{"compound": "non-crystalline Ga-Zn oxide of metal composition Ga:Zn = 1:5", "system": "O atom (bonded to 1 Ga and 3 Zn; 3.11 Å from the defect) at an O vacancy holding one H (charge -1; as H on metal; the missing O was bonded to 1 Ga and 2 Zn; nearest metals Ga at 1.5 Å, Zn at 1.5 Å, Zn at 1.9 Å, Zn at 3.1 Å and Zn at 3.2 Å)", "method": "HSE06 on r2SCAN geometries", "remark": "such values missed their lab check; a learned potential made the glass; it may ionize in a larger cell; metals trap two of the electrons, and in HSE06 such forms are almost never as stable as charge +1", "¹⁷O quadrupolar coupling constant C_Q [MHz]": 1.95}
{"compound": "non-crystalline In-Zn oxide of metal composition In:Zn = 1:3", "system": "O atom (bonded to 4 Zn; 3.66 Å from the defect) at an O vacancy holding two H (charge +2; as one H on metal and a hydroxyl; the missing O was bonded to 1 In and 3 Zn; nearest metals In at 1.9 Å, Zn at 2.2 Å, Zn at 2.2 Å, Zn at 2.3 Å and In at 3.3 Å)", "method": "r2SCAN", "remark": "such values missed their lab check; a learned potential made the glass", "¹⁷O quadrupolar coupling constant C_Q [MHz]": 1.48, "ηQ": 0.51}
{"compound": "non-crystalline In-Ga oxide of metal composition In:Ga = 2:1", "system": "O atom (bonded to 4 In; 2.69 Å from the defect) at interstitial H (charge -1; as a hydroxyl; nearest metals In at 2.5 Å, In at 2.7 Å, In at 2.7 Å, In at 2.7 Å and In at 2.8 Å)", "method": "LAK on r2SCAN geometries", "remark": "such values missed their lab check; a learned potential made the glass; metals trap two of the electrons, and in HSE06 such forms are almost never as stable as charge +1; includes a lasting rearrangement of the glass", "¹⁷O quadrupolar coupling constant C_Q [MHz]": 3.55}
{"compound": "a-InGaZnO (In:Ga:Zn = 2:3:1)", "system": "O atom (bonded to 2 In and 1 Ga; 2.78 Å from the defect) at an O vacancy holding two H (charge +2; as one H on metal and a hydroxyl; the missing O was bonded to 1 In, 2 Ga and 1 Zn; nearest metals Ga at 1.8 Å, Ga at 2.3 Å, In at 2.4 Å, Zn at 2.8 Å and Ga at 3.4 Å)", "method": "r2SCAN", "remark": "such values missed their lab check; a learned potential made the glass", "¹⁷O quadrupolar coupling constant C_Q [MHz]": 4.80, "ηQ": 0.30}
{"compound": "a-InGaZnO (In:Ga:Zn = 5:1:6)", "system": "O atom (bonded to 2 In and 2 Zn; 2.97 Å from the defect) at an O vacancy holding one H (charge -1; as H on metal; the missing O was bonded to 4 Zn; nearest metals Zn at 1.8 Å, Zn at 1.9 Å, Zn at 2.1 Å, Zn at 2.1 Å and Ga at 3.5 Å)", "method": "LAK on r2SCAN geometries", "remark": "such values missed their lab check; a learned potential made the glass; it may ionize in a larger cell; metals trap two of the electrons, and in HSE06 such forms are almost never as stable as charge +1", "¹⁷O quadrupolar coupling constant C_Q [MHz]": -1.45}
{"compound": "non-crystalline Ga-Zn oxide of metal composition Ga:Zn = 1:1", "system": "O atom (bonded to 2 Ga and 1 Zn; 2.79 Å from the defect) at an O vacancy (charge 0; the missing O was bonded to 1 Ga and 2 Zn; nearest metals Ga at 1.4 Å, Zn at 1.5 Å, Zn at 1.8 Å, Ga at 3.3 Å and Ga at 3.4 Å)", "method": "LAK on r2SCAN geometries", "remark": "such values missed their lab check; a learned potential made the glass", "¹⁷O quadrupolar coupling constant C_Q [MHz]": 2.88}
{"compound": "amorphous In-Zn oxide (In:Zn = 1:1)", "system": "O atom (bonded to 3 In and 1 Zn at 1.92 to 2.28 Å), defect-free, quenched sample 7", "method": "LAK on r2SCAN geometries", "remark": "such values missed their lab check; a learned potential made the glass", "¹⁷O quadrupolar coupling constant C_Q [MHz]": 1.20}
{"compound": "non-crystalline In-Zn oxide of metal composition In:Zn = 1:5", "system": "O atom (bonded to 3 Zn; 1.62 Å from the defect) at interstitial H (charge -1; as a hydroxyl; nearest metals Zn at 2.5 Å, Zn at 2.5 Å, Zn at 2.5 Å, Zn at 2.6 Å and Zn at 3.1 Å)", "method": "HSE06 on r2SCAN geometries", "remark": "such values missed their lab check; a learned potential made the glass; it may ionize in a larger cell; metals trap two of the electrons, and in HSE06 such forms are almost never as stable as charge +1; the sign means little, as η is near 1", "¹⁷O quadrupolar coupling constant C_Q [MHz]": -3.27}